Simulation summary

crystal	space group	functional	calculated band gap Eg [eV]
GeSiO4	P21/c	HSE06@PBE	4.6
InGaAl2PAs3	Amm2	DFT-HSE06	1.3